Computed values

formula & space group & case & theory & remark & substitution energy [eV] \\
\hline
Pt$_2$NiZn & P4/mmm & Ag on the Ni site (Ag$_{\mathrm{Ni}}$), 1 out of 8 & PBEsol & doubtful: the cells may be in different spin or electronic states, so their differences needn't come from the stated change & 0.55 \\
Rb$_2$TiCl$_4$Br$_2$ & I4/mmm & S on the Cl site (S$_{\mathrm{Cl}}$), 1 out of 16 & WC & doubtful: it includes the strain energy of another functional's geometry & 2.61 \\
In$_5$P$_3$S$_3$ & Pm & Tl on the In site (Tl$_{\mathrm{In}}$) (next to 1 P and 3 S), 1 out of 15 & PET-OMat-S (machine-learned potential) & - & 1.10 \\
Cu2ZnSnS4 & I-4 & Bi substituting for Cu (site 1 of 2), 1 in 10 & r2SCAN & - & 3.27 \\
orthorhombic cadmium stannate & - & Be on the Sn site (Be$_{\mathrm{Sn}}$), 1 out of 4 & PBEsol & doubtful & 3.29 \\
TaNbO5 & C2 & Cl substituting for O (site 1 of 6), 1 in 20 & PBEsol & - & 3.96 \\
ScInF4 & P-1 & Ti substituting for Sc, 1 in 6 & HSE06 & - & 2.00 \\
PdCu$_5$Zn$_6$ & C2/m & Au on the Zn site (Au$_{\mathrm{Zn}}$) (next to 6 Cu, 2 Pd and 4 Zn), 1 out of 18 & SevenNet-0 (machine-learned potential) & - & 0.07 \\